Simulation summary

According to r2SCAN, LiNiAlSi [F-43m] has a theoretical density of 4.28 g/cc, a decomposition energy ΔEd (compound minus competing phases) of 107 meV atom⁻¹, a cohesive energy of the solid of 3.99 eV per atom and a D(EF) of 0.19 per eV per atom.
According to r2SCAN, sodium copper selenide (NaCuSe) [P4/nmm, tetragonal] (element: Cu) has a lowest r2SCAN phonon frequency among zone-center optical and cell-doubling modes of 20 1/cm.
At the r2SCAN+rVV10 level, ordered SnSe0.5S1.5 [R-3m, rhombohedral] shows a V/N of 24.2 Å3/atom.
At the Boltzmann equation in r2SCAN level, pyrochlore NaSbO3 shows a lattice thermal conductivity (κxx + κyy + κzz)/3 at room temperature in r2SCAN of 3.77 W/(m K).
According to r2SCAN, of the electrons alone, at long wavelengths, LuCuS2 [R3m] has an optical refractive index of 2.729 and a linear birefringence of 0.026.
According to r2SCAN+rVV10 with independent particles and HSE06's gap, InBr [Cmcm] has an electronic contribution to the relative permittivity at the independent-particle level of 7.40, a difference in optical absorption threshold between polarizations of 0.71 eV, a photovoltaic efficiency limit for an absorber thickness of 500 nm of 18.1 % and an abs. coeff. (589 nm) of 4.54 per μm. Measurements on it find an electronic permittivity of 6.5.
At the PBEsol level, the Li-Ca-Hg compound LiCaHg [P-6m2, hexagonal] shows a magnetization M of 0.00 μB per atom.
At the rev-vdW-DF2 level, SnCl2F2 [I4/mmm, tetragonal] shows a magnetization M of 0.00 μB per atom.
According to r2SCAN, RbNa2BN2 [Immm, orthorhombic] has a formation energy from the elements of -0.50 eV per atom.
According to r2SCAN, NaZn4As3 [R-3m] (remark: without LO-TO splitting) has a highest optical phonon frequency at Γ of 240 1/cm.
According to PBE, Na2SbBr4 [I4/mmm, tetragonal] has a formation energy from the elements of -1.05 eV per atom.
At the r2SCAN+D4 level, β-As2Te3 [R-3m] shows a m*_DOS,e of 0.28 m0, a minimum CB to CB+1 separation ΔE_min around the CBM of 0.30 eV, a lightest principal electron mass of 0.07 m0, a heaviest principal electron mass of 0.15 m0, an energy separation to the next conduction band at the CBM of 0.46 eV and a DOS effective mass md* for holes of 1.14 m0. As measured, As2Te3 (C2/m) has an electron mass of 0.36 m_e (300 K).
According to r2SCAN with independent particles and r2SCAN's gap, where absorption reaches 1 per μm, Na2SnOTe [Immm, orthorhombic] (gap: own, wavelength: 589, thickness: 500) (remark: 0.44 eV above the gap) has an absorption onset (α = 1 μm⁻¹) of 0.86 eV.
According to PBEsol, cesium copper cadmium telluride (CsCuCd2Te3) [Ama2, orthorhombic] (compare: mixture) has an Eg (PBEsol) of 0.00 eV.
At the r2SCAN+rVV10 level, Ni3Sn-type LaAl3 [P63/mmc] shows a magnetization M of 0.00 μB per atom.
According to a learned potential, on a structure that the potential relaxed and DFT didn't, the Hf-Zr-Cu compound HfZrCu [Fmmm, orthorhombic] has an equilibrium volume V0 from ML force field relaxation only (no DFT relaxation) of 18.66 Å3/atom, a formation energy from a machine-learning potential on its own relaxed structure without DFT relaxation of -0.083 eV per atom and an energy relative to competing phases from a machine-learning potential, on a geometry optimized with the potential but not with DFT of 51 meV atom⁻¹.